| Formula | Theory | Closest Mo(ads)–Si(surf) contact [Å] | Shortest Mo(adsorbate)–Mo(surface) bond length [Å] | Closest C(ads)–Si(surf) contact [Å] | Closest H(ads)–Mo(surf) contact [Å] | Closest H(ads)–Si(surf) contact [Å] | Longest molybdenum-carbon bond length in the adsorbate [Å] |
|---|---|---|---|---|---|---|---|
| MoH2(cyclo[CCHCHCHCH])Cp adsorbed on Si-terminated tetragonal MoSi2(112) | rev-vdW-DF2 | 2.45 | 3.38 | 1.92 | 1.83 | 1.77 | 2.40 |